Hf2TiIr2In3 (space group #38), (010)-oriented surface, outermost layer a half layer of TiIn, subsurface In | DFT (r2SCAN) | tensile surface stress averaged over directions 1.4 N/m
Sr3Pd3Zn (space group Cmcm), (001) surface, ending in Sr over Pd | DFT (r2SCAN) | work function 2.56 eV
Cu2WO5 (space group C2/m), (10-1) surface, ending in O over O, from the bulk band edges | DFT (r2SCAN) | electron affinity 5.84 eV
SrMgPdSn2 (space group #129), (001)-oriented surface, outermost layer Sr, subsurface Sn | DFT (r2SCAN) | work function 2.34 eV